DFT results

crystal, space group, method, frequency of the lowest Γ-point optical mode (negative values denote imaginary frequencies) [cm⁻¹]
Lu1 Pt2 Si2, I4/mmm, PBEsol, 49.33
Al1 In2 N5 Sc2, R3m, PET-OMat-S (machine-learned potential), 87.61